Calculated properties

diamond-cubic Ge (Fd-3m), Bi on Ge's site next to N on Ge's site, at the measured lattice, charge 0, C3v symmetry by GGA-PBEsol → mean distance from N to 3 Ge neighbours (for the defect's N, 64-site cell, one k-point) 1.971 Å